DFT results

Compound	Symmetry	Case	Functional	Remark	Result
BaSrRu2O6	Amm2, No. 38	-	r2SCAN meta-GGA	-	electronic DOS in a window of about ±0.2 eV centered on the Fermi energy 0.597 states/eV per atom
Ag2Ni3Sn2	C2/m, No. 12	+0.75% uniaxial strain parallel to [010]	DFT (PBE)	-	electronic DOS in a window of about ±0.2 eV centered on the Fermi energy 0.640 states/eV per atom; energy difference ΔE with respect to the unstrained lattice 0.232 meV per atom; axial stress under uniaxial loading (tensile positive) 0.510 GPa
beta-V2N	-	-0.5% uniaxial strain parallel to [11-20]	DFT (PBEsol)	-	electronic DOS in a window of about ±0.2 eV centered on the Fermi energy 0.543 states/eV per atom; energy difference ΔE with respect to the unstrained lattice 0.301 meV per atom; axial stress under uniaxial loading (tensile positive) -1.844 GPa
FeCoNi	I4mm, No. 107	-	DFT (PBE)	-	electronic DOS in a window of about ±0.2 eV centered on the Fermi energy 1.133 states/eV per atom; Fermi velocity averaged over the Fermi surface 2.563 10⁵ m/s; DOS spin polarization near EF -70.48 %; largest local spin magnetic moment μ_spin 2.614 μ_B
TaWS2Se2	P-6m2, No. 187	-	DFT-LDA	-	electronic DOS in a window of about ±0.2 eV centered on the Fermi energy 0.478 states/eV per atom
MgSi2	P-3m1	-	DFT (PBEsol)	-	electronic DOS in a window of about ±0.2 eV centered on the Fermi energy 0.198 states/eV per atom; Fermi velocity averaged over the Fermi surface 8.754 10⁵ m/s
Al2Sn	I4/mmm, No. 139	in the unit cell of Al2Pb	DFT-LDA	doubtful	electronic DOS in a window of about ±0.2 eV centered on the Fermi energy 0.497 states/eV per atom
CoNiGe2	Pmc2_1, No. 26	-	DFT (PBE)	-	electronic DOS in a window of about ±0.2 eV centered on the Fermi energy 0.335 states/eV per atom
TiWSi4	Amm2, No. 38	-	DFT (PBEsol)	-	electronic DOS in a window of about ±0.2 eV centered on the Fermi energy 0.560 states/eV per atom
LiTaF3	P6_3/mmc, No. 194	-	r2SCAN meta-GGA	-	electronic DOS in a window of about ±0.2 eV centered on the Fermi energy 0.968 states/eV per atom
CoBN2	P-6m2, No. 187	-	r2SCAN+rVV10	-	electronic DOS in a window of about ±0.2 eV centered on the Fermi energy 0.371 states/eV per atom; Fermi velocity averaged over the Fermi surface 5.802 10⁵ m/s
Pd3Ni3GeSi2	P-6, No. 174	+2.4% equibiaxial strain in (0001)	DFT (PBEsol)	-	electronic DOS in a window of about ±0.2 eV centered on the Fermi energy 0.241 states/eV per atom; energy difference ΔE with respect to the unstrained lattice 7.032 meV per atom; avg. in-plane stress (+ = tension) 3.399 GPa
BiRuFe2O6	R3, No. 146	under an applied pressure of 5 GPa	DFT (PBE)	not the ground state	electronic DOS in a window of about ±0.2 eV centered on the Fermi energy 0.806 states/eV per atom; DOS spin polarization near EF -1.19 %; largest local spin magnetic moment μ_spin 3.808 μ_B
AlTiO3	Pm-3m, No. 221	under an applied pressure of 4 GPa	DFT-LDA	-	electronic DOS in a window of about ±0.2 eV centered on the Fermi energy 0.244 states/eV per atom
BiTaSe4	Cm, No. 8	-	SCAN	-	electronic DOS in a window of about ±0.2 eV centered on the Fermi energy 0.178 states/eV per atom
orthorhombic Cu2GeSe3	Imm2, No. 44	+0.5% equibiaxial strain in (001)	r2SCAN meta-GGA	-	electronic DOS in a window of about ±0.2 eV centered on the Fermi energy 0.133 states/eV per atom